DFT results

formula, space group, functional, real part of the complex refractive index at 589 nm with excitonic effects
LuZrSbO6, P312, HSE06+BSE, 2.066
Sr4HfGe3O12, "P-1, triclinic", G0W0+BSE, 1.970